DFT results

## beta-silicon nitride, Ge at the Si position next to C at the N position, charge -1, C1 symmetry, local vibrational mode: the only one
DFT-r2SCAN results
harm. freq.: 1196 cm-1
ω_harm (¹²C → ¹³C at the defect's C): 1161 cm-1

## aqueous conversion of [Zn(C2H5O7P2)(H2O)4]⁻ (octahedral, singlet, ligand bound by 2 phosphoryl O, protonated at alcohol O and phosphoryl O) to [Zn(C2H5O7P2)(H2O)2]⁻ (tetrahedral, singlet, ligand bound by 2 phosphoryl O, protonated at alcohol O and phosphoryl O), balanced by liquid water; ligand, in any protonation state: 1-hydroxyethane-1,1-diphosphonate
r2SCAN-D4/SMD//B3LYP-D4 with no outer waters results
remark: not checked against measurements
standard Gibbs free energy change at 25 °C: 14.8 kJ/mol